Computed values

ordered Cs₀.₂₅Rb₀.₇₅I₂ (Cm, No. 8) / PBEsol (remark: doubtful) / mean electronic relative permittivity 6.596 / long-wavelength refractive index (mean over directions) 2.568
LuAcO₃ (Cm, No. 8) / r2SCAN (remark: doubtful: the cell's symmetry or starting geometry may have kept it from a lower structure) / mean electronic relative permittivity 4.231
wurtz-stannite CdCu₂SiS₄, +0.75% axial strain in the [010] direction / PBEsol (remark: doubtful) / mean electronic relative permittivity 7.821 / long-wavelength refractive index (mean over directions) 2.797
Sr4S3Se (Pm-3m) / EV93 / mean electronic relative permittivity 4.390 / long-wavelength refractive index (mean over directions) 2.095 / birefringence (extraordinary less ordinary index) 0.000
Tl₂SiSe₃ (P1̄, No. 2) / r2SCAN / mean electronic relative permittivity 6.886 / long-wavelength refractive index (mean over directions) 2.624
AlBa₂AsO₆ (Fm3̄m, No. 225) / AM05 (remark: doubtful) / mean electronic relative permittivity 5.389 / long-wavelength refractive index (mean over directions) 2.321
NaLiHgSiSe4 (I-4) / r²SCAN+D3(BJ)-ATM / mean electronic relative permittivity 5.789 / long-wavelength refractive index (mean over directions) 2.406
TlO3Cl (R3m) / r2SCAN / mean electronic relative permittivity 3.225 / long-wavelength refractive index (mean over directions) 1.796 / birefringence (extraordinary less ordinary index) -0.132
HgBeS₂ (Cm, No. 8) / PBEsol (remark: doubtful) / mean electronic relative permittivity 7.581 / long-wavelength refractive index (mean over directions) 2.753
Y2Si3N6 (C2/m) / PBEsol / mean electronic relative permittivity 5.772 / long-wavelength refractive index (mean over directions) 2.402
Ga₂MgSiO₆ (I4/m, No. 87) / PBEsol (remark: doubtful) / mean electronic relative permittivity 5.892 / long-wavelength refractive index (mean over directions) 2.427
Ga₂InP₃ (Cc, No. 9) / r2SCAN / mean electronic relative permittivity 9.559 / long-wavelength refractive index (mean over directions) 3.092
SiO2 (I-42d) / PBEsol / mean electronic relative permittivity 2.238 / long-wavelength refractive index (mean over directions) 1.496 / birefringence (extraordinary less ordinary index) 0.003 [experimental value: SiO2 (amorphous): electronic permittivity 2.25; SiO2 (amorphous, fused silica): refractive index 1.45 (visible); SiO2 (quartz, P3121): size of the birefringence 0.009 (approximate value)]
Tl₂H₂IBr₃ (Fmm2, No. 42) / PBEsol / mean electronic relative permittivity 5.001 / long-wavelength refractive index (mean over directions) 2.236
Zn₄SrBaO₆ (C2/m, No. 12) / r2SCAN / mean electronic relative permittivity 4.254 / long-wavelength refractive index (mean over directions) 2.063
YSi₂TaO₈ (I4̄m2, No. 119) / GAM / mean electronic relative permittivity 4.082 / long-wavelength refractive index (mean over directions) 2.021 / birefringence (extraordinary less ordinary index) 0.082